Calculated properties

Formula  Symmetry  Functional  Result
HfSe3  P21/m  r²SCAN+rVV10  enthalpy of formation -1.18 eV per atom
tetragonal BeHg3S4  I-42m  r²SCAN+rVV10  enthalpy of formation -0.44 eV per atom
Ba24Bi15O60(NO4)  R3m  hybrid DFT (HSE06)  computed energy band gap 2.08 eV
tetragonal In8AgLa2  P4/mmm  DFT (r2SCAN)  atomic volume 26.3 Å3/atom
rhombohedral Hf15Y16SiO56  R-3m  hybrid DFT (HSE06)  computed energy band gap 4.68 eV
monoclinic FeNaAs2O7  C2  r²SCAN+U  atomic volume 12.3 Å3/atom
LiPdBi  I4mm  RPA on RPBE's orbitals, for r²SCAN's lowest face  surface formation energy calculated within the random-phase approximation (RPA) 0.55 J/m2
rhombohedral Ta2Hf2C3  R-3m  DFT (r2SCAN)  incompressibility 256 GPa
tetragonal GaTa2 (112)  I4/mcm  DFT (r2SCAN)  meta-GGA (r2SCAN) adsorption energy for *H -1.05 eV
monoclinic Ba(C2H2O4)(C2O4)·2H2O  C2/c  PBE0  computed energy band gap 5.75 eV
tetragonal VBaN2  P4/nmm  DFT (r2SCAN)  incompressibility 105 GPa
orthorhombic Zn2BaO3  Immm  r²SCAN+rVV10  atomic volume 13.1 Å3/atom